DFT results

binary-encounter-Bethe (BEB) theory on Hartree-Fock orbitals with an ωB97M-V threshold predicts that gaseous SbClBr2 (name: dibromochloroantimony) (remark: not checked against measurements) has an electron-impact ionization rate coefficient (Maxwellian electrons, kT = 2 eV) of 3.8e-16 m³/s, an electron-impact ionization rate coefficient (Maxwellian electrons, kT = 3 eV) of 3.4e-15 m³/s, an electron-impact ionization rate coefficient (Maxwellian electrons, kT = 5 eV) of 2.3e-14 m³/s and an electron-impact ionization rate coefficient (Maxwellian electrons, kT = 10 eV) of 1.1e-13 m³/s.